With MACE-MPA-0 (machine-learned potential), we obtain for MgHgO2 (C2/c, #15) a formation enthalpy of -1.6 eV atom⁻¹.
Calculations on CaSnO3 (R-3, #148) with PBEsol yield a formation enthalpy of -2.3 eV atom⁻¹.
With PBEsol, we obtain for Ti7C2N5 (C2/m, #12) a formation enthalpy of -1.7 eV atom⁻¹.
With WC, we obtain for La4ZnCd2HgSi4 (C2, #5) (remark: doubtful: it includes the strain energy of another functional's geometry) a formation enthalpy of -0.6 eV atom⁻¹.
Calculations on CaCu2GaGe (Imm2, #44) with TM (remark: doubtful: it includes the strain energy of another functional's geometry) yield a formation enthalpy of -0.3 eV atom⁻¹.
Calculations on Ba3Ru2O7 (I4/mmm, #139) with MS1 (remark: doubtful: it includes the strain energy of another functional's geometry) yield a formation enthalpy of -2.1 eV atom⁻¹.
With WC, we obtain for Cs2NbI6 (Fm-3m, #225) a formation enthalpy of -1.3 eV atom⁻¹.
With SCAN+rVV10, we obtain for Co9Ag7 (P3m1, #156) (remark: doubtful: it includes the strain energy of another functional's geometry) a formation enthalpy of 0.3 eV atom⁻¹.
With AM05, we obtain for Ta4Nb4HfTiC10 (P2/m, #10) (remark: doubtful: it includes the strain energy of another functional's geometry) a formation enthalpy of -0.7 eV atom⁻¹.
With PBEsol, we obtain for UOS (P4/nmm, #129) a formation enthalpy of -2.4 eV atom⁻¹.
Calculations on Cs4HgP2 (R-3m, #166) with PBEsol yield a formation enthalpy of -0.4 eV atom⁻¹.
Calculations on In5Sn2 (C2/m, #12) with r2SCAN (remark: doubtful: it includes the strain energy of another functional's geometry) yield a formation enthalpy of 0.1 eV atom⁻¹.